With HSE06 hybrid DFT, we obtain for a silver-for-cadmium substitution (site 2 of 3) in monoclinic Mg2ZnCd3O6 (Cm, No. 8) (sublattice concentration 1/6) (remark: doubtful) a calculated largest eigenvalue gap in the neighborhood of the Fermi level of 0.803 eV.
With HSE06@PBE, we obtain for monoclinic Pb4CdSTe4 (Cm, No. 8) a calculated largest eigenvalue gap in the neighborhood of the Fermi level of 0.881 eV and a calculated HOMO-LUMO energy gap ΔE_HL of 0.881 eV.